Computed values

DFT-r2SCAN predicts that LuMgCo2 in Pmma has a mass per unit volume of 7.47 g/cm³, a signed distance to the hull of all other phases (positive above) of 48 meV/atom, an atomisation energy per atom of 3.98 eV atom⁻¹ and a N(E_F) of 0.59 per eV per atom.
DFT-PBEsol gives Mn2TaAl in Fm-3m a mass per unit volume of 10.14 g/cm³, a signed distance to the hull of all other phases (positive above) of -10 meV/atom and a N(E_F) of 0.75 per eV per atom.
DFT-r2SCAN gives Cd3CoFeCr7S16 in P63mc a mass per unit volume of 4.16 g/cm³, a signed distance to the hull of all other phases (positive above) of 30 meV/atom and an atomisation energy per atom of 3.93 eV atom⁻¹.
r2SCAN+rVV10 gives AgBi2GaO5 in P21 a mass per unit volume of 8.19 g/cm³, a signed distance to the hull of all other phases (positive above) of 111 meV/atom and an atomisation energy per atom of 4.13 eV atom⁻¹.
r2SCAN+rVV10 gives Co2GaTaS6 in I-4m2 a mass per unit volume of 5.46 g/cm³, a signed distance to the hull of all other phases (positive above) of 53 meV/atom, an atomisation energy per atom of 4.76 eV atom⁻¹ and a N(E_F) of 0.17 per eV per atom.
DFT-r2SCAN predicts that rhombohedral LaAlO3 in R-3c has a mass per unit volume of 6.51 g/cm³, a signed distance to the hull of all other phases (positive above) of -70 meV/atom and an atomisation energy per atom of 6.83 eV atom⁻¹. In the lab, it shows a density of 6.532 g/cm³ (perovskite, from unit-cell volume).
DFT-r2SCAN gives Y2Zr2O7 in Pm a mass per unit volume of 5.47 g/cm³ and an atomisation energy per atom of 7.36 eV atom⁻¹.
DFT-HSE06 gives Th6P5 in C2/m (treated as non-magnetic) a mass per unit volume of 8.79 g/cm³.